First-principles data

- Lu-substituted wurtzite AlN (16.7% cation-site substitution), fully relaxed, single Al₄₀Lu₈N₄₈ SQS: r2SCAN meta-GGA static permittivity perpendicular to c (at fixed strain) 8.61, static permittivity along c (at fixed strain) 10.72
- (Si, Sn) co-doped monoclinic HfO₂ (P21/c) with 3.12% Si and 3.12% Sn on the cation sites, fully relaxed, single Hf₃₀SiSnO₆₄ SQS: DFT (PBEsol) mean static permittivity (at fixed strain) 18.6, lowest principal static permittivity (at fixed strain) 15.7, middle principal static permittivity (at fixed strain) 18.7, highest principal static permittivity (at fixed strain) 21.4
- AlB2-type ScB2 (space group P6/mmm): r2SCAN meta-GGA (remark: not checked against measurements) share of the projected density of states at the Fermi level (Sc s orbitals) 2 %, share of the projected density of states at the Fermi level (Sc p orbitals) 1 %, share of the projected density of states at the Fermi level (Sc d orbitals) 69 %, share of the projected density of states at the Fermi level (B s orbitals) 1 %, share of the projected density of states at the Fermi level (B p orbitals) 28 %
- AlMe2(OiPr) adsorbed on Ir(111), with a quarter layer of O in fcc hollows (2×2), coverage 0.98 per nm², reacted: split into AlC4H10O (on Ir and O) and CH3 (on O), 1 Al-C bond opened: rev-vdW-DF2 (remark: not checked against measurements; counts from the monomer, though the vapour can be largely dimers; other products may be lower) reactive adsorption energy from the gas (negative if exothermic) -3.12 eV
- Cu₂O(100) with a bridging OH density of 5.6 nm⁻², as a model of the native oxide on Cu, MoCl5 adsorbed on a full inhibitor layer of acetic acid (bound by AcOH + OH* → C2H3O2* + H2O; 5.6 per nm²), less one molecule per cell,, simulation cell cross-section 1.43 nm²: HSE06-D3(BJ)//r2SCAN+rVV10 (remark: not checked against measurements) molecular adsorption energy (negative if bound) -1.52 eV
- gas-phase reaction Cu2(iPr-amd)2 → 2 Cu(iPr-amd), iPr-amd: N,N'-diisopropylacetamidinate: ωB97M-V//PBE0-D3(BJ) (remark: not checked against measurements) dissociation enthalpy at 298 K 393.5 kJ/mol
- α-AlF₃ (11-20) surface, reaction Al* + 3 F* + HNMe2(g) → Al vacancy + AlF2(NMe2)(g) + HF(g) at a top Al atom (originally bonded to 5 F), 1.39 nm^2 surface supercell: r2SCAN+rVV10 (remark: this method missed its lab check on which materials etch) overall reaction energy per atom removed 5.17 eV
- reaction of SiF₂(NHSiH₃)₂ with H₂O in water to give SiH₃(NH₂) and SiF₂(OH)(NHSiH₃), 1 M undissociated species in pure water, implicit solvent only: LC-ωPBE-D3(BJ)/SMD//B3LYP-D4 (remark: checked against only a few measurements) Gibbs energy of reaction at 25 °C -27.0 kJ/mol